Calculated properties

LiF(100), ligand transfer F* + SiCl3(CH3) → Cl* + SiFCl2(CH3), which hands Cl to a top Li atom (originally bonded to 5 F), 1.18 nm² cell | ωB97M-V//r2SCAN+rVV10 (remark: not checked against measurements) | pre-reaction adsorption energy, negative for a bound state -0.39 eV | energy of the adsorbed products relative to the separated reactants, before desorption 0.50 eV | ΔE (separated reactants → separated products, most stable surface structure found) -0.25 eV
α-cristobalite SiO2(101) with a single-silanol density of 4.9 nm⁻², reaction O-As(NMe2)2* + H2O → O-As(NMe2)(OH)* + HNMe2 (co-reactant's ligand exchange; following O-H* + As(NMe2)3 → O-As(NMe2)2* + HNMe2; the grafted As is bonded to one O of the surface), 1.63 nm² cell | HSE06-D3(BJ)//r2SCAN+rVV10 (remark: not checked against measurements) | adsorption energy prior to reaction (negative values indicate binding) -0.76 eV | reaction energy from separated reactants to separated products 0.09 eV | ΔE from infinitely separated reactants to infinitely separated products for the best of the sites tested -0.18 eV | energy of reaction with all products still adsorbed, relative to the isolated reactants 0.41 eV
otherwise clean (110)-oriented InAs surface, reaction AsH3(g) + CH3* → AsH2* + CH4(g) (exchange with a surface group; the molecule's H atom bonds to the surface group's C atom, and the rest of the molecule stays on the surface) at a surface In atom, a neighbouring As bears H, 1.57 nm² cell | r2SCAN+rVV10 (remark: not checked against measurements) | adsorption energy prior to reaction, negative for binding -0.64 eV | reaction energy from separated reactants to separated products -1.14 eV | E(adsorbed products) − E(separated reactants), before desorption -1.39 eV | energy required to desorb the gaseous product 0.25 eV
adsorbate-free Si(001)-(2×1), reaction H2S(g) → SH* + H* (dissociative adsorption) at facing atoms of two dimer rows (bare Si and bare Si), 2.36 nm² cell | HSE06-D3(BJ)//r2SCAN+rVV10 (remark: not checked against measurements) | adsorption energy prior to reaction, negative for binding -1.09 eV
InF3(01-12), ligand transfer F* + B(CH3)3 → CH3* + BF(CH3)2, which hands CH3 to a top In atom (originally bonded to 6 F), 1.17 nm² cell | RPBE//r2SCAN+rVV10 (remark: not checked against measurements) | pre-reaction adsorption energy, negative for a bound state 0.42 eV | reaction energy from the separated reactants to the separated products -0.17 eV | energy of the adsorbed products relative to the separated reactants, before desorption -0.15 eV | E_des(product) -0.02 eV
hydroxylated α-Al2O3(0001), with 15.3 bridging OH per nm², reaction O-H* + Pt(MeCp)Me3 → O-Pt(MeCp)Me2* + CH4 (first ligand exchange), 1.37 nm² cell | r2SCAN+rVV10 (remark: not checked against measurements) | adsorption energy prior to reaction (negative values indicate binding) -0.78 eV | reaction energy from separated reactants to separated products -0.33 eV | ΔE from infinitely separated reactants to infinitely separated products for the best of the sites tested -0.94 eV | energy of reaction with all products still adsorbed, relative to the isolated reactants -0.54 eV | ΔE_des (gaseous product) 0.21 eV
H-covered Ge(110) with one adatom bound to each topmost Ge, etch step Br2(g) → Br (on a further Ge and a further Ge) + Br (on a further H), with the surface's Ge-Ge and Ge-H parted, which frees HBr (the first reaction of Br2 near the Ge-Ge back bond of (*Ge)(*GeH)2GeH), 1.36 nm² cell | r2SCAN+rVV10 (remark: not checked against measurements) | pre-reaction adsorption energy (negative = favorable) -0.37 eV | product energy relative to the separated reactants -0.47 eV
H-terminated 3C-SiC(001)-(2×1), reaction SiH2Cl2(g) + H* → SiH2Cl* + HCl(g) (exchange with a surface group; the two bonds swap partners) at a surface Si atom, 1.52 nm² cell | ωB97M-V//r2SCAN+rVV10 (remark: not checked against measurements) | adsorption energy prior to reaction, negative for binding -0.39 eV | reaction energy from separated reactants to separated products 0.82 eV | E(adsorbed products) − E(separated reactants), before desorption 0.76 eV | energy required to desorb the gaseous product 0.06 eV
ScF3(100) at its fivefold site, ligand transfer F* + GeCl4 → Cl* + GeFCl3, which hands Cl to a top Sc atom (originally bonded to 5 F), 1.62 nm² cell | ωB97M-V//r2SCAN+rVV10 (remark: not checked against measurements) | pre-reaction adsorption energy, negative for a bound state -0.84 eV | reaction energy from the separated reactants to the separated products 0.08 eV | energy of the adsorbed products relative to the separated reactants, before desorption -0.52 eV | E_des(product) 0.60 eV
clean GaAs (111)A substrate with the (2×2) surface structure, reaction Ga(CH3)3(g) → Ga(CH3)2* + CH3* (dissociative adsorption; Ga(CH3)2 goes to the As atom and CH3 to the Ga atom) at two bonded surface atoms (bare Ga and bare As), 1.66 nm² cell | r2SCAN+rVV10 (remark: not checked against measurements) | adsorption energy prior to reaction, negative for binding -0.67 eV | reaction energy from separated reactants to product -1.23 eV
OH-covered bixbyite In2O3(111), bridging OH site density 3.4 per nm², reaction O-H* + GaCl3 → O-GaCl2* + HCl (first ligand exchange), 1.78 nm² cell | HSE06-D3(BJ)//r2SCAN+rVV10 (remark: not checked against measurements) | adsorption energy prior to reaction, negative for binding -2.82 eV
β-Si3N4(0001) surface with 6.0 NH2/nm² and 6.0 NH/nm², reaction N-H* + Ge(OMe)4 → N-Ge(OMe)3* + MeOH (first ligand exchange), 1.50 nm² cell | HSE06-D3(BJ)//r2SCAN+rVV10 with a ωB97M-V cluster correction (remark: not checked against measurements) | adsorption energy prior to reaction (negative values indicate binding) -0.82 eV | reaction energy from separated reactants to separated products -0.50 eV | energy of reaction with all products still adsorbed, relative to the isolated reactants -0.77 eV | ΔE_des (gaseous product) 0.27 eV
bare Cu(110), reaction N2H4 → NHNH2* + H* (dissociative adsorption), 1.08 nm² cell | rev-vdW-DF2//r2SCAN+rVV10 (remark: not checked against measurements) | adsorption energy prior to reaction, negative for binding -1.23 eV | reaction energy from separated reactants to product -0.65 eV | reaction energy ΔE, separated reactants → product, at the most favorable site found -0.89 eV
adsorbate-free AlN(10-10), etch step *AlCl2 + Cl2(g) → *AlCl2-Cl + Cl (on 1 Al and 1 N), where Cl is shared with Al (Cl2 splitting its Cl-Cl bond; once the site has reacted with 2 Cl2), 0.93 nm² cell | ωB97M-V//r2SCAN+rVV10 (remark: not checked against measurements) | pre-reaction adsorption energy, negative for a bound state -0.61 eV
GaN(0001) with three F for every four top Ga atoms, etch step *GaF + HCl(g) → *GaF-Cl + H (on 1 N), where Cl is shared with Ga (HCl splitting its H-Cl bond), at a site where one Ga atom starts bonded to F at 1.77, N at 1.95, N at 1.97, N at 1.97 Å, 1.05 nm² cell | HSE06-D3(BJ)//r2SCAN+rVV10 (remark: not checked against measurements; the polar slab has an unscreened field) | pre-reaction adsorption energy, negative for a bound state -0.21 eV
clean (111) surface of Rh, reaction Ta(NMe2)5 → Ta(NMe2)4* + NMe2* (dissociative adsorption), 0.99 nm² cell | rev-vdW-DF2//r2SCAN+rVV10 (remark: not checked against measurements; its electronic state is in doubt; r2SCAN+rVV10's magnetism here may be an artefact) | adsorption energy prior to reaction, negative for binding -1.67 eV | reaction energy from separated reactants to product -1.62 eV | reaction energy ΔE, separated reactants → product, at the most favorable site found -2.69 eV
clean m-ZrO2(-111), etch step *ZrF + HF(g) → *ZrF-F + H (on 1 O), where F is shared with Zr (HF splitting its H-F bond; once the site has reacted with 1 HF), 1.33 nm² cell | HSE06-D3(BJ)//r2SCAN+rVV10 (remark: not checked against measurements) | pre-reaction adsorption energy, negative for a bound state -1.11 eV | reaction energy relative to the separated reactants -1.38 eV
chlorinated (-111) facet of m-HfO2 carrying 9.2 Cl per square nanometre, ligand transfer Cl* + SiI(CH3)3 → I* + SiCl(CH3)3, which hands I to a top Hf atom (originally bonded to 4 O and 3 Cl), 1.31 nm² cell | HSE06-D3(BJ)//r2SCAN+rVV10 (remark: not checked against measurements; includes the strain of a crowded layer) | pre-reaction adsorption energy, negative for a bound state -0.60 eV
wurtzite ZnO(0001) with a bridging hydroxyl coverage of 5.6 OH/nm², reaction O-ZnEt* + H2O2 → O-Zn(OEt)* + H2O (oxidant's insertion; following O-H* + ZnEt2 → O-ZnEt* + C2H6; the grafted Zn is bonded to one O and one OH of the surface), 1.08 nm² cell | HSE06-D3(BJ)//r2SCAN+rVV10 (remark: not checked against measurements; the polar slab has an unscreened field) | adsorption energy prior to reaction, negative for binding -1.47 eV
2×1-reconstructed silicon (001) surface passivated with hydrogen, reaction CH3(g) + H* → CH4(g) (abstraction by a radical) at a surface Ge atom next to Ge, 2.36 nm² cell | RPBE//r2SCAN+rVV10 (remark: not checked against measurements) | adsorption energy prior to reaction (negative values indicate binding) 0.12 eV | reaction energy from separated reactants to separated products -1.63 eV | energy of reaction with all products still adsorbed, relative to the isolated reactants -1.54 eV | ΔE_des (gaseous product) -0.09 eV
bare GaSb(110), etch step HF(g) → F (on 1 Ga) + H (on 1 Sb) (HF splitting its H-F bond, starting over Ga and Sb), 1.58 nm² cell | HSE06-D3(BJ)//r2SCAN+rVV10 (remark: not checked against measurements) | pre-reaction adsorption energy (negative = favorable) -0.40 eV | product energy relative to the separated reactants -0.33 eV
adsorbate-free InP(110), etch step SF6(g) → 2 F (each on 1 In) + SF4 (near the surface, with no covalent bond to it) (SF6 breaking its S-F bond), 1.47 nm² cell | RPBE//r2SCAN+rVV10 (remark: not checked against measurements) | pre-reaction adsorption energy, negative for a bound state 0.19 eV
amorphous InGaZnO4 with 6.9 OH per nm², reaction O-H* + Zr(NMe2)4 → O-Zr(NMe2)3* + HNMe2 (first ligand exchange), 1.16 nm² cell | r2SCAN+rVV10 (remark: not checked against measurements; crowded by its periodic images; one patch of a glass that a learned potential made) | adsorption energy prior to reaction (negative values indicate binding) -2.82 eV
H-covered GaP(001)-2×2, reaction Ga(C2H5)3(g) + H* → Ga(C2H5)2* + C2H6(g) (exchange with a surface group; the molecule's C atom bonds to the surface group's H atom, and the rest of the molecule stays on the surface) at a surface P atom, one H on each dimer, 1.18 nm² cell | rev-vdW-DF2//r2SCAN+rVV10 (remark: not checked against measurements) | adsorption energy prior to reaction, negative for binding -1.07 eV | reaction energy from separated reactants to separated products -1.49 eV | E(adsorbed products) − E(separated reactants), before desorption -1.40 eV
hydroxylated rutile-SnO2(110) carrying 4.7 terminal OH nm⁻² and 4.7 bridging OH nm⁻², reaction O-In(acac)2* + H2O → O-In(OH)(acac)* + Hacac (co-reactant's ligand exchange; following O-H* + In(acac)3 → O-In(acac)2* + Hacac; the grafted In is bonded to one O and one OH of the surface), 1.29 nm² cell | HSE06-D3(BJ)//r2SCAN+rVV10 (remark: not checked against measurements; sensitive to the slab's thickness) | adsorption energy prior to reaction, negative for binding -0.74 eV | E_rxn at the most stable site found (separated products vs. separated reactants) 0.51 eV